DFT results

HSE06 run on α-NiMoO4 (C2/m), Zr substituting for Mo (site 2 of 2), 1 in 4 finished: theoretical largest energy gap near the Fermi level = 1.894 eV, theoretical gap between the highest occupied and lowest unoccupied levels = 1.894 eV, net spin magnetization integrated over the cell = 6 μB, maximum spin magnetic moment on a single atom = 1.737 μB; vs experimental value: undoped NiMoO4 (C2/m): band gap = 2.2 eV
DD-r²SCANH run on rhombohedral Rb4SSe (R-3m, #166) finished: theoretical largest energy gap near the Fermi level = 4.040 eV, theoretical gap between the highest occupied and lowest unoccupied levels = 4.040 eV